{"compound": "monoclinic hafnium dioxide", "system": "Be_Hf center, defect charge -2, off-center Be resembling an interstitial next to a vacancy, scattering by free carriers excluded, 1e20 defects per cm³", "method": "PBEsol (partly with r2SCAN force constants) + T-matrix and Boltzmann transport", "remark": "the same calculation in r2SCAN missed its lab check on dopants that give free carriers; the host's anharmonic force constants fit less well than usual", "average inverse relaxation time for phonon-defect scattering at 1.5 THz (mass term only) [ns⁻¹]": 0.92, "average inverse relaxation time for phonon-defect scattering at 2 THz (mass term only) [ns⁻¹]": 2.7, "average inverse relaxation time for phonon-defect scattering at 3 THz (mass term only) [ns⁻¹]": 14, "average inverse relaxation time for phonon-defect scattering at 4 THz (mass term only) [ns⁻¹]": 39, "average inverse relaxation time for phonon-defect scattering at 6 THz (mass term only) [ns⁻¹]": 52, "average inverse relaxation time for phonon-defect scattering at 8 THz (mass term only) [ns⁻¹]": 15}
{"compound": "H-atom loss on electron ionization of gaseous SiHBrI (products: SiBrI⁺ + H + 2 e⁻)", "method": "ωB97M-V//ωB97X-D3(BJ)", "remark": "not checked against measurements", "thermochemical threshold at 0 K [eV]": 10.94}
{"compound": "bare Cu(111)", "system": "reaction Ru(tmm)(CO)3 → Ru(tmm)(CO)2* + CO* (Ru(tmm)(CO)3 = tricarbonyl(trimethylenemethane)ruthenium) at a full inhibitor layer of ethanol (bound by EtOH → C2H5O* + ½ H2; 4.7 per nm²), 1.48 nm² cell", "method": "r2SCAN+rVV10", "remark": "the inhibitors move aside, over an unknown barrier", "Bader charge of the reacting Cu atom at the transition state [e]": 0.13, "Bader charge of the reacting Ru atom at the transition state [e]": 0.73, "Bader charge of the reacting C atom at the transition state [e]": 0.73}
{"compound": "NdScO3 crystallized in a perovskite lattice", "system": "space group 62 (Pnma), zero applied stress, pseudo-cubic basis with c ≥ b ≥ a", "method": "PBEsol", "remark": "the same calculation in PBEsol on the r2SCAN+rVV10 structure missed its lab check", "ε_∞ along a": 4.79, "ε_∞ along b": 5.04, "high-frequency relative permittivity parallel to the c axis": 5.04}
{"compound": "palladium silicide", "space_group": "P-62m", "system": "H bound to the Si vacancy, minimum-energy V_Si site, H neighbors: 3 Pd", "method": "r2SCAN+rVV10 on rescaled r2SCAN geometries", "remark": "not checked against measurements", "binding energy of interstitial hydrogen to the vacancy excluding ZPE (positive for attraction) [eV]": 0.80, "energy released when the vacancy captures an interstitial H atom (positive if exothermic, with r²SCAN zero-point correction) [eV]": 0.80}
{"compound": "molybdenum disilicide", "space_group": "I4/mmm", "system": "S_Si center", "method": "PBEsol", "remark": "not checked against measurements", "formation energy relative to the most stable S site in the extreme Mo-rich limit, where a native defect has zero formation energy [eV]": 0.00, "formation energy relative to the most stable S site in the extreme Si-rich limit, where a native defect has zero formation energy [eV]": 1.09, "ΔE_f relative to the most stable S site (midpoint chemical potentials) [eV]": 0.00}
{"compound": "CCl2⁻ + I dissociation channel of electron attachment to an isolated CCl2I molecule", "method": "B2GP-PLYP-D3(BJ)//ωB97X-D3(BJ)", "remark": "not checked against measurements", "thermochemical threshold at 0 K [eV]": 0.08}
{"compound": "Si(111), with one H on each top Si atom", "system": "etch step (*Si)GeF3 + HF(g) + H2O(g) → *SiH + GeF4(g) + H2O(g) (HF breaking the last Ge-Si back bond, with H2O as the proton's relay), 1.15 nm² cell", "method": "r2SCAN+rVV10", "Ge-F separation at the saddle point (bond formed in the reaction) [Å]": 1.78, "O-H separation at the saddle point (bond formed in the reaction) [Å]": 0.98, "Si-H separation at the saddle point (bond formed in the reaction) [Å]": 1.82, "r(F-H) at the TS, bond broken [Å]": 3.45, "r(O-H) at the TS, bond broken [Å]": 1.34, "r(Ge-Si) at the TS, bond broken [Å]": 2.59}
{"compound": "dissociation of adsorbed CH3CCHCCH into adsorbed CH2CCHCCH and H on Mo(321)", "method": "RPBE//rev-vdW-DF2", "remark": "not checked against measurements", "ΔE of reaction with adsorbates at infinite separation [eV]": -0.12}
{"compound": "α-cristobalite SiO2(101) with 4.9 single silanols per nm²", "system": "C atom (bonded to 3 H and C; one of 6 alike) of intact adsorbed Al(iBu)3, coverage 0.61 per nm²", "method": "r2SCAN on r2SCAN+rVV10 geometries", "initial-state Bader charge of C (no core hole) [e]": 0.02, "q_Bader(C) with the core hole (hole charge included) [e]": -1.11, "adsorbate Bader electron gain in the core-hole state (overstates charge transfer)": 0.04, "highest minus lowest initial-state C 1s core-level shift (CLS) among like atoms [eV]": 0.71}
{"compound": "Zn and Hf co-doped wurtzite GaN (25% and 25% of cation sites, respectively)", "system": "single-domain, fully relaxed Ga24Zn12Hf12N48 supercell, one special quasi-random structure", "method": "LDA", "remark": "not checked against measurements", "C11 [GPa]": 275, "C12 [GPa]": 141, "C13 [GPa]": 129, "C33 [GPa]": 202, "C44 [GPa]": 70}
{"compound": "aqueous oxidation of the Si-Si bond of SiH(OSiH3)(SiH3)-SiH3 (a cluster model of silicon's native oxide) by HO2⁻", "system": "1 M etchant, +3 explicit H2O, multi-step oxidation", "method": "LC-ωPBE-D3(BJ)/SMD//B3LYP-D4", "remark": "this method missed its lab check", "Gibbs energy of activation at 25 °C taken as the largest increase from the reactants or any preceding minimum [kJ mol⁻¹]": 36.7, "log10 of the Eyring rate constant per bond (s⁻¹) at 25 °C and 1 M etchant": 6.4}
{"compound": "gaseous PtI4", "system": "name: platinum tetraiodide", "method": "CCSD(T)//ωB97X-D3(BJ)", "remark": "not checked against measurements; probably a little low, as the bonds to iodine come out too short", "vertical EA [eV]": 4.09, "vertical detachment energy (VDE) of the anion [eV]": 4.30}
{"compound": "Al2O3(0001) (α phase, clean surface)", "system": "C atom (in CH3Ga; bonded to 3 H and Ga) of reacted GaMe3 (split into CH3Ga (on O) and 2 × CH3 (on Al)), areal coverage of 0.73 per square nanometer", "method": "PBEsol ΔSCF on r2SCAN+rVV10 geometries", "remark": "not checked against measurements; other products may be lower", "C 1s core-electron binding energy shift (ΔCEBE) from C attached to 3 H and one Ga in gaseous Me3Ga [eV]": -0.47}
{"compound": "oxygen vacancy near the a-Al2O3/a-In3GaZn2O8 interface", "system": "with the Fermi level at the a-In3GaZn2O8 VBM and O2 molecules as reference state, 4.2 Å into a-Al2O3 from interface 2, 3 aluminum neighbors", "method": "HSE06", "remark": "one site in one model; not checked against measurements", "defect formation energy in charge state +1 [eV]": 2.90, "defect formation energy in charge state 0 [eV]": 6.16}
{"compound": "gaseous SiOCl", "system": "name: chlorooxosilicon", "method": "PBE0-D3(BJ)//ωB97X-D3(BJ)", "IP_ad [eV]": 9.43}
{"compound": "vacuum-separated ZrO2 (100) slab containing 8 cation planes and constructed from the tetragonal structure (space group P42/nmc)", "system": "5 adsorbed H2O per face per 37 Å² surface unit cell, indices based on a 3.6 × 3.6 × 5.2 Å unit cell", "method": "PBEsol on r2SCAN+rVV10 geometries", "remark": "the same calculation in r2SCAN+rVV10 missed its lab check; rough, as the bare film leaves this phase", "adsorption energy per H2O relative to the bare film (negative if favorable) [eV]": -0.970}
{"compound": "a-Si3N4 surface bearing 4.3 NH2 groups and 4.3 NH groups per nm²", "system": "tricarbonyl(trimethylenemethane)ruthenium adsorbed on a full inhibitor layer of butanoic acid (bound by nPrCOOH + NH2* → C4H7O2* + NH3; 4.3 per nm²), 1.16 nm² periodic slab model", "method": "transition-state theory on rev-vdW-DF2//r2SCAN+rVV10", "remark": "not checked against measurements; one patch of a glass that a learned potential made; the slab has a lower form; with estimated vibrations", "lg(k_des/s⁻¹), molecular desorption, T = 150 °C": 12.8}
{"compound": "Al3Sc", "space_group": "Pm-3m", "system": "slip by 1/6[11-2] on (111), between atomic planes 2.36 Å apart", "method": "RPBE on r2SCAN geometries", "remark": "not checked against measurements", "unstable stacking fault energy γ_usf with relaxation only normal to the slip plane [mJ/m²]": 500, "GSFE at full slip (normal relaxation only) [mJ/m²]": 453}
{"compound": "gas-phase ligand-exchange reaction Ir(CH2CHCH2)(CO)3 + Al(CH3)3 → Ir(CH3)(CO)3 + Al(CH2CHCH2)(CH3)2", "method": "transition-state theory with Eckart tunneling on r2SCAN-D4//ωB97X-D3(BJ)", "remark": "not checked against measurements; part of the path wasn't followed, so the barrier may be higher; a lower saddle may exist", "common logarithm of the high-pressure limiting rate coefficient in cm³ molecule⁻¹ s⁻¹ at 100 °C": -22.4, "common logarithm of the high-pressure limiting rate coefficient in cm³ molecule⁻¹ s⁻¹ at 200 °C": -21.0, "common logarithm of the high-pressure limiting rate coefficient in cm³ molecule⁻¹ s⁻¹ at 300 °C": -20.0, "common logarithm of the high-pressure limiting rate coefficient in cm³ molecule⁻¹ s⁻¹ at 400 °C": -19.3}
{"compound": "Si(CH3)3-OSi(OH)3 (a model compound for silanized oxides or low-k films) undergoing Si–O cleavage by OH⁻ in aqueous medium", "system": "extra explicit waters: 3, etchant: 1 M, mechanism: associative", "method": "ωB97M-V/SMD//B3LYP-D4", "remark": "this method missed its lab check", "ΔE_elec of the reactant complex vs. separated reactants [kJ mol⁻¹]": -89.5, "ΔE_elec of TS1 (Si-O formation) vs. separated reactants [kJ mol⁻¹]": -3.6, "ΔE_el(separated reactants → intermediate adduct) [kJ mol⁻¹]": -16.9, "E_el(TS2, Si–O cleavage) − E_el(separated reactants) [kJ mol⁻¹]": -14.6, "relative electronic energy of the product complex (separated reactants set to zero) [kJ mol⁻¹]": -74.5}
{"compound": "reaction WOF4(g) + SiH4(g) → WO(SiH3)F3(g) + HF(g)", "method": "PBE0-D3(BJ)//ωB97X-D3(BJ)", "remark": "not checked against measurements", "298 K reaction enthalpy [kJ mol⁻¹]": 116.9}
{"compound": "interstitial F at the Σ5 (310)[001] symmetric tilt grain boundary in CsCl-type NiAl", "system": "3.86 solute atoms per nm²", "method": "r2SCAN + Landauer transport", "remark": "this method missed its lab check on pure metals' clean boundaries; the solute changed the boundary's structure", "additional specific resistance due to the solute [fΩ m²]": 0.57, "area-specific resistance [fΩ m²]": 1.14, "⟨R⟩, average electron reflection probability [%]": 53.4, "area-normalised Landauer conductance, G/A [×10¹⁵ S/m²]": 0.4662}
{"compound": "gas-phase dissociation MoCp(OH)2⁻ → Mo(OH)2 + Cp⁻", "method": "ωB97M-V//ωB97X-D3(BJ)", "remark": "not checked against measurements", "energy change on dissociation at 0 K [eV]": 2.60}
{"compound": "the gas-phase dissociative ionization e⁻ + IrH2 → IrH + H⁺ + 2 e⁻", "method": "ωB97M-V//ωB97X-D3(BJ)", "remark": "not checked against measurements", "thermochemical threshold at 0 K [eV]": 16.47}
{"compound": "iridium", "space_group": "Fm-3m", "system": "migration of a substitutional Ge impurity atom into a neighboring V_Ir, jump vector (0, 0.5, 0.5) in fractional coordinates, jump length 2.72 Å", "method": "LAK + a wind-force scattering model", "remark": "the same calculation in r2SCAN missed its lab check; its sign is often wrong in transition metals", "electron-wind coefficient K = Z*_wind ρ for current along the jump (negative for a push along the electron flow) [μΩ-cm]": 40}
{"compound": "H-covered Si0.5Ge0.5(001)-2×1, strained to the lattice of Si (−2.0%)", "system": "reaction H* + H* → H2(g) (recombinative desorption) at the two atoms of one dimer (Si-H and Ge-H), 2.36 nm² cell", "method": "r2SCAN+rVV10", "remark": "not checked against measurements; one random arrangement of the alloy; other bonds change too; the surface rearranged as it relaxed", "E_rxn to fully separated products [eV]": 1.77, "E_rxn, adsorbed final state, no desorption [eV]": 1.72, "desorption energy of the volatile product [eV]": 0.05}
{"compound": "gas-phase dissociation AlF3(thf) → AlF3 + THF", "system": "thf: tetrahydrofuran", "method": "B2GP-PLYP-D3(BJ)//ωB97X-D3(BJ)", "remark": "not checked against measurements", "bond dissociation energy D_0 [eV]": 1.69}
{"compound": "interstitial O in amorphous In-Ga-Zn oxide (In:Ga:Zn = 1:3:2)", "system": "at a site where it rests at charge 0 as a peroxide ion, with O bonded to Zn at 2.06 Å, In at 2.16 Å, Zn at 2.17 Å, and O bonded to Zn at 1.94 Å, Zn at 1.99 Å", "method": "HSE06", "remark": "a learned potential made the glass; not checked against measurements, and a related check on crystals missed; the RPA puts such levels lower in energy; one site in one model", "E_c − ε(2−/0) [eV]": 1.28}
{"compound": "amorphous In-Ga-Zn oxide (In:Ga:Zn = 2:1:1)", "system": "Ga atom (bonded to 5 O at 1.83 to 2.25 Å), defect-free, quenched sample 6", "method": "r2SCAN with semicore states", "remark": "such values missed their lab check; a learned potential made the glass", "NQCC C_Q for Ga-71 [MHz]": 23.0}
{"compound": "β-Ga2O3", "space_group": "C2/m", "system": "Li on Ga's site, tetrahedral Ga site, charge -2", "method": "r²SCAN", "on-site spring constant k_min of lithium in the most compliant direction [eV/Å²]": 5.3, "on-site IFC of Li (intermediate axis) [eV/Å²]": 6.0, "on-site spring constant k_max of lithium in the direction of greatest stiffness [eV/Å²]": 8.0}
{"compound": "the gas-phase dissociation Ni(CO)3(NMe3) → Ni(CO)2(NMe3) + CO", "method": "r2SCAN-D4//ωB97X-D3(BJ)", "remark": "not checked against measurements", "bond dissociation energy D_0 [eV]": 1.42}